[HSE06] rhombohedral ordered ZnSe₀.₇₅S₀.₂₅ (space group No. 160): calculated energy gap = 2.53 eV
[r2SCAN+rVV10 with independent particles and G0W0's gap] kesterite Cu2ZnGeS4 (space group I-4), gap: G0W0, wavelength: 248, thickness: 500: spread in the absorption edge across light polarizations = 0.09 eV, optical absorption coefficient α at 248 nm = 58.85 per μm, maximum theoretical power conversion efficiency (PCE) of a solar absorber layer 500 nm thick = 29.0 %, independent-particle electronic dielectric constant = 7.85 [measured: Cu2ZnGeS4 (phase not stated): electronic permittivity = 6.3 (Sellmeier extrapolation to infinite wavelength, spectroscopic ellipsometry)]
[r2SCANh] ZnAlSbTe (space group Pmn21): formation enthalpy = -0.45 eV/atom
[r2SCAN] rhombohedral Ga₃MnMg₂ (space group No. 166): shear modulus G = 44 GPa, Young's modulus = 108 GPa